Computed values

| Formula | Symmetry | System | Functional | Remark | Result |
|---|---|---|---|---|---|
| IGZO | P2/m, #10 | interstitial nitrogen (N_i), Ga and Zn ordered in rows, charge +2, spin 1/2, about Cs symmetry, nucleus: In with 6 O at 2.11 to 2.23 Å, 4.46 Å from the atom with the most spin, mean of 2 alike | DFT-HSE06 | - | atomic spin population (Voronoi partitioning) 0.000 electrons |
| ZrO2 with the monoclinic P21/c crystal structure | - | epitaxially strained to the (111) plane of the polar phase at -1% biaxial strain, in its own lowest-energy orientation | r2SCAN+rVV10 | the monoclinic phase is strongly distorted | volumetric mass density 5.811 g/cm³; effective infrared-active mode frequency 310 cm^-1 |